First-principles data

BaCaCu₄O₆ (#11), at the lattice parameters of CaPbCu₄O₆ | DFT (PBEsol) | νH: 0.388 | longitudinal wave speed cL in a polycrystal: 4.044 km s⁻¹ | transverse elastic wave velocity in the polycrystal: 1.729 km s⁻¹ | Debye temperature from elastic constants: 247.2 K